1. clean Pt(111), one impact of a neutral 6.8 eV Xe atom, 30° off normal, 0 K slab, initial line of flight 1.75 and 1.50 Å from two outermost-layer Pt atoms: r2SCAN molecular dynamics (remark: not checked against measurements; one trajectory, not a mean) number of the slab's bonds left broken 0.00